Comparing methods with experiment: density

baylissite (K2Mg(CO3)2·4H2O): lab: 2.03 g/cm³ (baylissite, from X-ray cell) | calculated: r2SCAN+rVV10 2.14 g/cm³
YBr3 (R-3): lab: 3.95 g/cm³ (FeCl3 type) | calculated: r2SCAN+D3(BJ) 3.934 g/cm³; r2SCAN+D4 3.87 g/cm³; HSE06+D3 4.13 g/cm³; r2SCAN+rVV10 3.99 g/cm³
beta-GeS2 (P21/c): lab: 2.935 g/cm³ (α (high-temperature form)); 2.89 g/cm³ (high-temperature form, single crystal, measured density) | calculated: r2SCAN+rVV10 2.93 g/cm³; HSE06+D3 3.07 g/cm³
PuSb (Fm-3m): lab: 9.86 g/cm³ (fcc) | calculated: r2SCAN+rVV10 9.61 g/cm³; PBEsol 10.42 g/cm³
monoclinic NaNiO2: lab: 4.72 g/cm³ (monoclinic low-temperature form) | calculated: r2SCAN+U+rVV10 4.86 g/cm³; HSE06+D3 5.01 g/cm³; r2SCANh 4.87 g/cm³; HSE06 4.82 g/cm³; PBEsol 4.82 g/cm³; r2SCAN 4.83 g/cm³; r2SCAN+U 4.8 g/cm³; PBE 4.608 g/cm³
tetradymite Bi2Te2S (R-3m): lab: 7.3 g/cm³ (tetradymite); 7.5 g/cm³ (tetradymite, natural mineral) | calculated: PBE 6.84 g/cm³; r2SCAN 7.03 g/cm³
AgCuSe (P4/nmm): lab: 7.91 g/cm³ (tetragonal) | calculated: PBEsol 8.223 g/cm³; r2SCAN+rVV10 8.04 g/cm³; r2SCAN 7.9 g/cm³
minrecordite (CaZn(CO3)2): lab: 3.45 g/cm³ (minrecordite); 3.44 g/cm³ (minrecordite); 3.445 g/cm³ (minrecordite, calculated from measured cell, X-ray density) | calculated: rev-vdW-DF2 3.47 g/cm³; r2SCAN+rVV10 3.54 g/cm³; PBE 3.36 g/cm³; PBEsol 3.505 g/cm³; r2SCAN+U 3.5 g/cm³; HSE06 3.45 g/cm³; r2SCAN 3.5 g/cm³
kieserite-type CoSO4·H2O: lab: 3.13 g/cm³ | calculated: PBE 3.11 g/cm³; r2SCAN+U 3.24 g/cm³; r2SCAN 3.26 g/cm³; r2SCAN+U+rVV10 3.31 g/cm³; r2SCAN+rVV10 3.34 g/cm³
NiIn2S4 (Fd-3m): lab: 4.794 g/cm³ (spinel, X-ray density) | calculated: PBEsol 4.963 g/cm³
orthorhombic Cu3AsS4: lab: 4.5 g/cm³ (enargite); 4.4 g/cm³ (enargite, specific gravity) | calculated: HSE06 4.43 g/cm³; HSEsol 4.6 g/cm³; HSE06+D3 4.65 g/cm³; r2SCAN 4.52 g/cm³; r2SCAN+rVV10 4.58 g/cm³; PBEsol 4.605 g/cm³; r2SCANh 4.52 g/cm³; PBE 4.338 g/cm³
Gd2Ni17 (P63/mmc): lab: 8.796 g/cm³ (from lattice constants) | calculated: r2SCAN 9.32 g/cm³